formula  symmetry  case  functional  result
Ni$_3$PtRh$_4$  Pmm2, No. 25  -  SevenNet-0 (machine-learned potential)  cell volume per atom 13.4 Å³/atom
Mg5ZnO6  R32  neutral Mg-on-Zn antisite, 48-atom cell  r²SCAN  computed largest energy gap near the Fermi level 3.536 eV; computed HOMO-LUMO gap 3.536 eV
Cr$_4$Ga  I4/m, No. 87  -  OFR2  computed electronic band gap 0.00 eV
In3Se2  Fdd2  -  PET-MAD-S 1.6 (machine-learned potential)  cell volume per atom 26.3 Å³/atom
Cu$_4$FeS$_3$Se  Cm, No. 8  -  GGA-PBEsol  computed electronic band gap 0.00 eV
Ni$_5$Pd$_7$  C2/m, No. 12  (100) surface, 5.4 Å film  r²SCAN  surface energy γ 1.76 J/m^2
potassium ditungstate  P2$_1$/c, No. 14  -  HSE  minimum nearest-neighbour distance 1.762 Å
CSb$_2$Ti$_6$  P$\bar{6}$2m, No. 189  point defect N$_\text{i}$ (q = 0), 27-atom cell  HSE  near-Fermi-level density of states (DOS, window half-width ≈ 0.4 eV) 0.508 states/eV per atom